Computed values

r²SCAN predicts that NaAlSe<sub>2</sub> [I4/mcm, #140] has an electronic contribution to the dielectric constant from r2SCAN of 5.07.
r²SCAN+rVV10 predicts that ZrRuAs [P-62m] has a K<sub>0</sub> of 206 GPa.
HSE06+D3 predicts that SeF<sub>6</sub> [R-3, #148] has a calculated band-gap energy of 7.4 eV.
r²SCAN predicts that Fe<sub>2</sub>CoPt<sub>5</sub> [Pbam, #55] has a magnetization M of 1.3 μ_B/atom.
the study of a defect (r²SCAN, against HSE06's band edges) predicts that interstitial Ag in β-Ga2O3 [C2/m] has an E<sub>f</sub>(defect) at E<sub>F</sub> = (E<sub>V</sub> + E<sub>C</sub>)/2 for the most favorable chemical potentials of 3.77 eV and a formation energy of interstitial Ag at mid-gap, referenced to elemental Ag of 3.77 eV.
r²SCAN gives a (201) slab of TaNb<sub>3</sub>C<sub>4</sub> [Cmmm, #65] (remark: on (201), with the saddle 0.03 eV below the gas) a H<sub>2</sub>O dissociation barrier starting from the gas-phase molecule at the r2SCAN level of 0.00 eV.
r²SCAN+rVV10 predicts that Ag<sub>2</sub>PbGeSe<sub>4</sub> [I222, #23] has an E<sub>f</sub> of -0.3 eV/atom.
r²SCAN+rVV10 gives the (010) surface of Cu2MgIn2S5 [Cm] a surface energy γ of 0.7 J m-2.